Simulation summary

| crystal | symmetry | theory | remark | formation energy from the elements [eV atom⁻¹] |
|---|---|---|---|---|
| orthorhombic BiHgRb2 | Cmcm, orthorhombic | r2SCAN meta-GGA | - | -0.33 |
| rhombohedral CPb8Si7 | R3m, rhombohedral | r2SCAN meta-GGA | - | 0.56 |
| hexagonal N3Nb2Ta | P63/mmc, hexagonal | DFT (PBEsol) | - | -1.30 |
| Sr2CuInO3Te | P4/nmm | DFT (PBEsol) | - | -1.79 |
| tetragonal BaGe2Sn2 | I4/mmm, tetragonal | DFT (PBEsol) | - | -0.33 |
| monoclinic As8CaGa4Sr5 | C2, monoclinic | DFT (PBEsol) | - | -0.88 |
| hexagonal Sc2SeTe | P63/mmc, hexagonal | HSE06 hybrid DFT | doubtful: it includes the strain energy of another functional's geometry | -1.59 |
| Li2Zn3 | P-3m1 | PET-MAD-S 1.6 (machine-learned potential) | - | 0.04 |
| Ru2RhAl3 | Cmmm | mBEEF | doubtful: it includes the strain energy of another functional's geometry | -1.01 |
| trigonal Cd2LaS3 | P-3m1, trigonal | r2SCAN meta-GGA | - | -1.23 |
| Mg4LaGa3 | P4/mmm | DFT (PBEsol) | - | -0.33 |
| InGaSbN | P4/nmm | r2SCAN+SOC | - | 0.39 |
| orthorhombic B3Nb2 | Imm2, orthorhombic | DFT (PBEsol) | - | -0.60 |
| hexagonal OZr | - | DFT-LDA | - | -3.11 |
| monoclinic MoP3TaV | Cm, monoclinic | r2SCAN meta-GGA | - | -0.84 |
| tetragonal Li5PTe | P4/mmm, tetragonal | PBEsol+D3(BJ) | doubtful: it includes the strain energy of another functional's geometry | -0.80 |
| trigonal AlGaInN3 | P3m1, trigonal | DFT-LDA | - | -0.81 |
| KHgF | P4/nmm | DFT (PBEsol) | - | -1.71 |
| trigonal B2GaSb3 | P3m1, trigonal | r2SCAN meta-GGA | - | 0.29 |
| cubic AuBaCaSb | F-43m, cubic | SCAN | - | -1.00 |
| tetragonal K4Li4SSeTe2 | I4mm, tetragonal | SCAN | doubtful: it includes the strain energy of another functional's geometry | -1.30 |
| orthorhombic PdSn | Cmcm, orthorhombic | HSE06 hybrid DFT | - | -0.59 |
| rhombohedral AuF6Ru | R-3, rhombohedral | HSE06 hybrid DFT | not the ground state | -1.51 |
| tetragonal Rb4SSe | P4/mmm, tetragonal | DFT (PBEsol) | - | -1.04 |
| rhombohedral Sn2Te3 | R-3m, rhombohedral | HSE06 hybrid DFT | doubtful: it includes the strain energy of another functional's geometry | -0.19 |
| orthorhombic Ag4InLa2Zn3 | Amm2, orthorhombic | DFT (PBEsol) | - | -0.25 |
| tetragonal MgSSe4Zn4 | I-4m2, tetragonal | DFT (PBEsol) | - | -0.80 |
| TiTaCu2 | P2/m | r2SCAN meta-GGA | - | 0.22 |
| SrLaYF8 | C2 | SCAN | doubtful: it includes the strain energy of another functional's geometry | -4.38 |
| tetragonal C2SiTa2V | I4mm, tetragonal | r2SCAN meta-GGA | - | -0.31 |
| tetragonal LaSc4 | I4/m, tetragonal | vdW-DF-C09 | - | 0.07 |
| monoclinic Na2RbSc3Te6 | Cm, monoclinic | PET-OMAD-S (machine-learned potential) | - | -1.17 |